r2SCAN predicts that Ca3EuCl4F4 [P4mm] has an effective mass of electrons in the (001) plane of 0.57 m_0 and an electron effective mass along the c axis of 4.2 m_0.
r2SCAN+rVV10 predicts that trigonal FePd2O6 [P-31m] has an effective mass of electrons in the (001) plane of 1.4 m_0 and an electron effective mass along the c axis of 1.5 m_0.
r2SCAN gives InTaF6 [P1] an electron effective mass along an axis tilted 19 degrees from [1−1−1] of 5.1 m_0, an electron effective mass along an axis tilted 10 degrees from [01−1] of 5.3 m_0 and an electron effective mass along an axis tilted 2 degrees from [111] of 9.8 m_0.
r2SCAN+rVV10 predicts that tetragonal HgInGaSe4 [I-4] has an effective mass of electrons in the (001) plane of 0.12 m_0 and an electron effective mass along the c axis of 0.16 m_0.
r2SCAN predicts that monoclinic TlCaF5 [C2/c] has an electron mass in a direction 10° away from the perpendicular to the b–c plane of 0.72 m_0, a me* at 10° from c of 0.73 m_0 and a conduction-band effective mass along b of 0.99 m_0.
r2SCAN+rVV10 predicts that Cs2RbTl3Br6 [C2/m] has an electron effective mass along an axis tilted 19 degrees from [101] of 0.41 m_0, a conduction-band effective mass along b of 0.42 m_0 and an electron effective mass along an axis tilted 22 degrees from [10−1] of 0.71 m_0.
r2SCAN+rVV10 predicts that orthorhombic Cs3AtO4 [Imm2] has an electron m* (∥ a) of 0.81 m_0, an electron effective mass along the c axis of 1.1 m_0 and a conduction-band effective mass along b of 4.4 m_0.
r2SCAN+U+rVV10 gives monoclinic Na2PbVCl8 [P2/m] a conduction-band effective mass along the [101] axis of 0.28 m_0 and a conduction-band effective mass along b of 0.68 m_0.